Computed values

| compound | space group | case | method | remark | result |
|---|---|---|---|---|---|
| RuSi | Pm$\bar{3}$m, cubic | cobalt at the ruthenium position, chemical potentials bounded by the elemental phases or spontaneous vacancy formation, competing compounds not considered | DFT (r2SCAN) | not checked against measurements; a structure wasn't relaxed in its final electronic state | solution energy of Co under Ru-rich conditions, relative to bulk Co 0.10 eV; solution energy of Co under Si-rich conditions, relative to bulk Co -0.17 eV |
| 6-coordinate surface site on α-AlF$_3$(01$\bar{1}$2) | - | reaction Al* + 3 F* + 3 C2H6(g) → Al vacancy + Al(C2H5)3(g) + 3 HF(g) at a top Al atom (originally bonded to 6 F), lateral cell area of 1.92 nm² | rev-vdW-DF2//r2SCAN+rVV10 | r2SCAN+rVV10 missed its lab check on which materials etch | overall ΔE per removed atom 10.80 eV |
| bilayer of H-MoSTe (S-Mo-Te from the bottom) sliding from AbA BaB to AbA CbC stacking | - | stacking order: bottom → top, anions: uppercase | optB86b-vdW | not checked against measurements; rough, as the gap is nearly or fully closed | Δ(V$_{vac}$,top − V$_{vac}$,bottom) -29.4 mV; switchable 2D polarization (half the absolute change in out-of-plane dipole moment per unit area) 0.130 pC/m |
| second intermediate in the aqueous cleavage of the Ti-O bond of Ti(OH)3-OSi(OH)3 (a cluster model of a silicate of Ti) by HCl | - | 3 further explicit waters, etchant at 1 mol/L, its parts already together, a path on which the metal first binds the new group; at this point: with the bond whole and a new group other than water on the metal | B3LYP-D4/C-PCM | - | length of the Ti–O bond to the leaving group 2.541 Å; angle between the newly bound group and the leaving group at the reaction center 85 ° |
| amorphous oxide of In and Zn in the atomic ratio 5:1 | - | H atom (neighbours In at 1.80 Å (which has 4 O); nearest O at 2.40 and 2.69 Å; H at 1.46 Å) at two interstitial H from a split H2 (charge 0; as one H on metal and a hydroxyl; the metals nearest to either H are In at 1.8 Å, Zn at 2.3 Å, In at 2.6 Å, In at 2.8 Å and In at 3.2 Å) | LAK on r2SCAN geometries | such values missed their lab check, which had only other elements; a learned potential made the glass | ²H quadrupole coupling constant C_Q 0.045 MHz; η$_Q$ 0.39 |
| MoI4 adsorbed on Si-terminated tetragonal MoSi2(112) precovered with 19.4 Mo per nm² | - | 1.24 nm² cell | rev-vdW-DF2 | the surface itself rearranges; the layer rearranges into a lower form than its reference; an adsorbed state may be short-lived; it may split as it lands | minimum Mo(ads)-Mo(surf) bond distance 2.36 Å; minimum adsorbate–surface I–Mo distance 2.78 Å; d$_{max}$(Mo-I) within the adsorbate 3.07 Å |
| amorphous SiO2 with 4.1 OH per nm² | - | loss peak (mostly the bend of OH bonded to Si) in the infrared difference spectrum (after less before, reacting groups only, field normal to the surface, 20 cm-1 line width) of the step O-H* + O-Ru(EtCp)* → (O)2Ru* + EtCpH (earlier: Ru(EtCp)(dmpd) binds at O-H and loses dmpd as Hdmpd; dmpd = 2,4-dimethylpentadienyl), 1.5 nm² cell | r2SCAN+rVV10 | not checked against measurements; one small patch, and a learned potential made the glass; the product may have lower forms | per-cell reduction in infrared intensity I$_{IR}$, from peak height as a single-line equivalent 9.7 km/mol |
| amorphous oxide of Ga and Zn in the atomic ratio 1:5 | - | O atom (bonded to 1 Ga and 3 Zn; 2.94 Å from the defect) at interstitial H (charge +1; as a hydroxyl; nearest metals Zn at 2.5 Å, Zn at 2.5 Å, Zn at 2.6 Å, Zn at 2.8 Å and Zn at 2.9 Å) | DFT (r2SCAN) | such values missed their lab check; a learned potential made the glass; includes a lasting rearrangement of the glass | oxygen-17 quadrupolar coupling C_Q -3.09 MHz; η$_Q$ 0.25 |
| amorphous InGaZnO$_4$ quenched at 3 K/ps | - | Ga atom (bonded to 4 O; 3.78 Å from the defect) at an O vacancy (charge 0; the missing O was bonded to 2 In and 1 Ga; nearest metals In at 1.4 Å, In at 2.3 Å, Ga at 2.4 Å, In at 3.1 Å and Zn at 3.2 Å) | HSE06 on r2SCAN geometries | such values missed their lab check; a learned potential made the glass | ⁷¹Ga QCC (C_Q) 19.9 MHz |
| rearranged form of bare C54-TiSi2(001), after adsorbing 3.8 S per nm² | - | reaction S(g) → S(surface), 1.57 nm² cell | r2SCAN+rVV10 | not checked against measurements; a rebuilt layer, which a real surface needn't reach | average reaction energy from zero to this coverage -5.29 eV |
| Mo5Si3 | I4/mcm | W5Si3-type structure, in tension along [001], other stresses relaxed | DFT (r2SCAN) | past the first instability in r2SCAN | transverse strain ε_[100] under an applied tensile strain of 40% -6.6 %; transverse strain ε_[100] under an applied tensile strain of 42.5% -6.8 %; transverse strain ε_[100] under an applied tensile strain of 45% -7.1 % |
| wurtzite AlN | P6$_3$mc, hexagonal | silicon at the aluminum position adjacent to oxygen at the nitrogen position, charge -1, spin 1/2, about Cs symmetry, nucleus: Al with 4 N at 1.88 to 1.90 Å, 3.26 Å from the atom with the most spin, mean of 2 alike | hybrid DFT (HSE06) | - | quadrupole coupling constant C$_Q$(²⁷Al) 2.22 MHz; quadrupolar asymmetry parameter η$_Q$ 0.53; Voronoi spin population of the atom 0.011 electrons; atomic s spin population ρ$_s$ (PAW sphere) 0.003 electrons; p-orbital spin population in the atom's PAW sphere 0.004 electrons; atomic d spin population ρ$_d$ (PAW sphere) 0.001 electrons |
| single Nb adatom at a square-microfacet (A-type) step on the Pt(111) surface | - | - | r2SCAN+rVV10 | this method missed its lab check on barriers; the adatom is metastable, as it's lower once it enters or rearranges the surface; the slab's magnetism may be an artefact | energy barrier for adatom hops across the upper terrace 0.116 eV; Ehrlich-Schwoebel (ES) barrier, hopping mechanism, as descent saddle minus terrace saddle 0.935 eV; additional step-edge barrier for exchange descent, taken as descent saddle energy minus terrace saddle energy -0.227 eV |
| amorphous oxide of In and Ga in the atomic ratio 1:1 | - | In atom (bonded to 5 O; 3.96 Å from the defect) at interstitial H (charge -1; as H on metal; nearest metals In at 1.8 Å, Ga at 2.9 Å, Ga at 3.0 Å, Ga at 3.2 Å and Ga at 3.3 Å) | HSE06 on r2SCAN geometries | such values missed their lab check, which had only other elements; a learned potential made the glass; usually not the lowest form at this charge | C_Q(¹¹⁵In) 319 MHz |
| F-covered monoclinic ZrO$_2$($\bar{1}$11), 18.0 F atoms/nm² | - | reaction Zr(py)2* + 4 F* → Zr vacancy + ZrF4(py)2(g) (py = pyridine) at a top Zr atom (originally bonded to 6 F; already out on the surface, 6.4 Å from its lattice site), with surface reconstruction, 1.33 nm² surface cell | RPBE//r2SCAN+rVV10 | not checked against measurements; crowded by its periodic images; includes a rearrangement of the surface; the surface has many rebuilt forms, and lower ones may exist; the surface is metastable, as it has a lower form | energy cost of releasing the etch product from the surface into the gas phase 0.48 eV |
| amorphous In-Ga oxide (In:Ga = 1:5) | - | O atom (bonded to 1 In and 2 Ga; 3.22 Å from the defect) at an O vacancy (charge +2; the missing O was bonded to 3 Ga; nearest metals Ga at 1.8 Å, Ga at 2.3 Å, Ga at 2.4 Å, Ga at 2.5 Å and In at 3.5 Å) | LAK on r2SCAN geometries | such values missed their lab check; a learned potential made the glass | oxygen-17 quadrupolar coupling C_Q 5.45 MHz |
| α-Al$_2$O$_3$(0001) hydroxylated to 15.3 bridging OH/nm² | - | reaction O-H* + SiMeCl3 → O-SiMeCl2* + HCl (first ligand exchange), periodic cell with a 1.37 nm² cross section | transition-state theory on HSE06-D3(BJ)//r2SCAN+rVV10 | r2SCAN+rVV10 missed its lab check on barriers | log_10 k(300 °C) for barrier crossing by the adsorbed reactant (k in s⁻¹) 3.5; log_10 k(400 °C) for barrier crossing by the adsorbed reactant (k in s⁻¹) 4.8 |
| bare Ge(100) p(2x2) slab with tilted dimers | - | one impact of a neutral 25 eV Ar atom, polar angle 0°, aim offset 0.1 Å from the middle of the largest open gap between the top atoms, incoming line 1.88 Å from Ge (1.6 Å below top) and 0.26 Å from Ge (3.0 Å below top), 0 K substrate, at the moment the projectile feels the largest force | PBEsol on r2SCAN geometries | not checked against measurements; one trajectory, not a mean | system potential energy measured from that of the unperturbed target and the free projectile 16.02 eV |
| bond-cleaving attack of HF, accompanied by H$_3$PO$_4$, on the Si–N bond of the Si3N4 cluster model Si(NHSiH$_3$)(NH$_2$)$_2$-NHSiH$_3$ in water | - | 3 additional explicit water molecules, 1 M preassociated etchant, associative pathway | ωB97M-V/C-PCM//B3LYP-D4 | this method missed its lab check; probably overstates the barrier, as another protonated group would leave first; ωB97M-V's Si-N barriers are far below those from measured etch rates | overall free-energy barrier ΔG‡ (25 °C, largest climb from the reactants or any earlier minimum) 34.3 kJ/mol; log10 of the Eyring rate constant per bond (s⁻¹) at 25 °C and 1 M preassociated etchant 6.8 |
| Ti$_2$N | P4$_2$/mnm, tetragonal | interstitial sulfur diffusion, S on the N site with that atom kicked out in the ground state, along the fastest diffusion direction, [001], at 1 bar S$_2$, assuming a dilute solution and no compound formation | RPBE + harmonic transition-state theory on rescaled r2SCAN geometries and vibrations | not checked against measurements; the lowest interstitial has a host atom off its site, which may take a high barrier to reach; in the undisturbed crystal it would dissolve less, bind to vacancies more strongly and perhaps move faster; one saddle of the network is mostly a move of host atoms, with an assumed prefactor; reaching this path from the most stable site may cost more; beyond the dilute limit, so only a formal value | log10 P (permeability in atoms/m/s, T = 100 °C) 11.5 |
| baddeleyite (ZrO$_2$) | - | yttrium at the zirconium position adjacent to scandium at the zirconium position, q = -1, S = 1/2, approximately C1 symmetry | hybrid DFT (HSE06) | this charge is never the stable one | sum of O atomic spin populations 1.03 electrons; sum of Sc atomic spin populations -0.01 electrons; sum of Y atomic spin populations -0.01 electrons; sum of Zr atomic spin populations -0.02 electrons |
| β-Si$_3$N$_4$ | - | technetium at the silicon position, charge +1, spin 1, about Cs symmetry, nucleus: N with 2 Si at 1.73 to 1.75 Å and 1 Tc at 1.88 Å, 1.88 Å from the atom with the most spin, mean of 2 alike | r2SCAN on HSE06 geometries | in a test radical the isotropic part was over 25% off the all-electron value | isotropic hyperfine parameter A$_{iso}$ of ¹⁴N 2.18 MHz; nitrogen-14 anisotropic hyperfine parameter (A∥ − a)/2 3.07 MHz |
| rutile TiO2 | P42/mnm | Cu on Ti's site, net spin 3 μB at charge 0 and 2 μB at charge -1 | DD-r2SCAN | the same atoms are lower as another defect; depends on the cell's size; from an extrapolated curve; such barriers missed their lab check, and real ones can be far lower | classical electron capture barrier at charge 0 from the configuration coordinate diagram 1.20 eV; activation barrier for capture of an electron at charge 0, Marcus model 0.72 eV |
| step HfBr$_4$* + SiI$_3$* → HfBr$_3$* + SiBrI$_3$* on the Si-terminated (210) facet of HfSi (axes b < c < a) | - | - | harmonic transition-state theory on rev-vdW-DF2 | this method missed its lab check on barriers; an adsorbate has partly split; close to its periodic image, so may depend on the cell's size; only an estimate, as no saddle converged; a reactant or product has no intact minimum | log10 of the forward rate constant in s⁻¹ at 200 °C, per site at unit coverages 7.3; log10 of the forward rate constant in s⁻¹ at 300 °C, per site at unit coverages 8.3; log10 of the forward rate constant in s⁻¹ at 400 °C, per site at unit coverages 8.9 |
| amorphous oxide of Ga and Zn in the atomic ratio 5:1 | - | Zn atom (bonded to 4 O; to 6 O without the defect; 2.60 Å from the defect) at an O vacancy (charge 0; the missing O was bonded to 3 Ga and 1 Zn; nearest metals Ga at 1.4 Å, Ga at 1.8 Å, Zn at 2.6 Å, Ga at 2.8 Å and Ga at 3.5 Å) | LAK on r2SCAN geometries | such values missed their lab check; a learned potential made the glass; includes a lasting rearrangement of the glass | C_Q (e²qQ/h) of ⁶⁷Zn 14.1 MHz |
| formation of [Hg(NO$_3$)$_2$(H$_2$O)$_4$] from [Hg(NO$_3$)(H$_2$O)$_5$]⁺ and NO$_3$⁻ in aqueous solution with loss of H$_2$O | - | ligand, in any protonation state: nitrate | ωB97M-V/SMD//B3LYP-D4 with 12 explicit outer waters plus a DLPNO-CCSD(T) correction found without them | the same calculation in ωB97M-V/SMD missed its lab check; the method's mean absolute error on like measurements is 2.3 log units | log K for binding at 25 °C -1.6 |
| pristine TiN(100) | - | B atom (in BCl2; bonded to 2 Cl, and to N and Ti of the surface) of the adsorbed product of the step BCl3 → BCl2* + Cl*, surface coverage 0.86 nm⁻² | r2SCAN+rVV10 | the product may have lower forms | shortest B–Cl bond 1.89 Å; max. B-Cl bond distance 1.90 Å; bond length between adsorbate B and surface N 1.47 Å; bond length between adsorbate B and surface Ti 2.28 Å; height h above the top non-H atom of the adsorbate-free slab 1.4 Å |
| polar o-Hf$_{0.5}$Zr$_{0.5}$O$_2$ with 3.12% of the cations replaced by Be and 1.56% of the O sites left vacant as compensation | - | (111) film, 0% biaxial strain, Zr$_{16}$Hf$_{15}$BeO$_{63}$ SQS cell, homogeneous polarization switching via the tetragonal phase | r2SCAN+rVV10 | the tetragonal structure is distorted | transition-state volume per cation 33.51 Å^3; calculated band gap E$_g$ (at the transition state) 4.30 eV |
| clean copper (100) surface | - | ordered monolayer of the carboxylic acid C12H22O2 (R-COOH → RCOO* + ½ H2, R = undec-10-enyl), coverage 5.26 molecules nm⁻², 2 per surface cell | optB88-vdW on rev-vdW-DF2 geometries | not checked against measurements; noisy by about 0.05 eV | work function of the bare surface 4.83 eV |
| bixbyite In$_2$O$_3$ | - | rhodium at the indium position, charge +2, spin 1, on the In site with 6 O at a mean 2.18 Å, about Ci symmetry, nucleus: Rh with 6 O at 1.87 to 2.03 Å, part of the defect and with the most spin | PBEsol on HSE06 geometries | - | Voronoi spin population of the atom 0.968 electrons |
| SiH(GeH$_3$)(OH)-H + HO$_2$⁻ reaction (Si-H oxidation in water, cluster model of SiGe) | - | with 3 extra water molecules treated explicitly, 1 mol L⁻¹ etchant, oxidation via a multistep mechanism | PBE0-D3(BJ)/SMD//B3LYP-D4 | this method missed its lab check | complexation free energy at 25 °C (reactant complex minus separated reactants) -15.2 kJ/mol; relative Gibbs energy of TS1 (Si-O formation, 25 °C, separated reactants taken as zero) 25.5 kJ/mol; ΔG of the adduct intermediate with respect to the separate reactants at 25 °C -3.4 kJ/mol; ΔG(TS2) vs. separated reactants (O–H formation, Si–H and O–O scission, H transfer, 25 °C) 38.3 kJ/mol; ΔG(separated reactants → product complex) at 25 °C -444.5 kJ/mol |
| CoSi | P213 | N trapped at a vacancy of Si, N next to 3 Co, including the vacancy's formation, N taken from N2 gas, removed Si referred to the pure element | RPBE on rescaled r2SCAN geometries | not checked against measurements | E$_{sol}$ (no ZPE) 3.97 eV; solution energy E$_{sol}$ with r²SCAN ZPE 3.99 eV |